DFT results

r²SCAN run on hafnium zirconium tantalum nitride (Hf3Zr3TaN8) (No. 166) finished: ratio of absorption cross-section to particle volume for a small sphere suspended in water at wavelengths of 400 to 700 nm = 40 μm²/μm³, ratio of absorption cross-section to particle volume for a small sphere suspended in water at wavelengths of 700 to 1350 nm = 4.2 μm²/μm³
r²SCAN run on ScCu8Au3 intermetallic (No. 156) finished: ratio of absorption cross-section to particle volume for a small sphere suspended in water at wavelengths of 400 to 700 nm = 17 μm²/μm³, ratio of absorption cross-section to particle volume for a small sphere suspended in water at wavelengths of 700 to 1350 nm = 4.0 μm²/μm³